Computed values

Q: What does r²SCAN+rVV10 give for I41/amd Sn(110) on Pm-3m LuPd(111), fit 4?
A: The work of separation is 2.33 J/m², the shortest distance across is 2.71 Å and the contact potential is 0.585 eV.

Task: estimate the r²SCAN+rVV10 result for Fm-3m Xe(100) on Fm-3m PbTe(100).
Answer: work of separation 0.162 J/m², shortest distance across 4.00 Å and interface dipole -0.214 eV

Q: What does r²SCAN+rVV10 give for the cubic NbRuSb(110)/monoclinic As$_{2}$Se$_{3}$(010) interface?
A: The work of separation is 1.43 J/m², the shortest distance across is 2.46 Å and the interface dipole is -0.350 eV.

Q: What does r²SCAN+rVV10 give for the fcc Co(100)/cubic Ba$_{2}$MgWO$_{6}$(100) interface (remark: this method failed a lab check: work of separation)?
A: The work of separation is 1.89 J/m².